DFT results

Crystal  Symmetry  System  Method  Average volume per atom [A^3/atom]
As1 Ga5 P2 Sb2  I-4m2  biaxial ε<sub>∥</sub> = -1%, (001) plane  PET-MAD-S 1.6 (machine-learned potential)  23.7
Cu2 O4 Sc1  I4<sub>1</sub>/a  -  DFT (r2SCAN)  9.9